Within HSE12, trigonal CdZn₂STe₂ (P3m1) is found to have a m_e* of 0.16 m_0.
tetragonal Sc₅AuCu₄ (P4/mmm) was studied in PET-OMAD-S (machine-learned potential), where its wavenumber of the lowest-lying optical phonon at the Brillouin zone centre (negative if imaginary) equals 51.89 cm-1.
A substitutional indium impurity at the magnesium site (InMg) in tetragonal MgMoRh₂ (P4/mmm) (on 1 of 8 sublattice sites) was studied in HSE, where its electronic density of states near the Fermi level (within about 0.4 eV) equals 0.492 states/eV per atom.
Within MS1, an orthorhombic Pb₂CdS₃(001) slab (Cmcm) (5.8-Å-thick slab) is found to have a computed minimum direct band gap of 2.057 eV.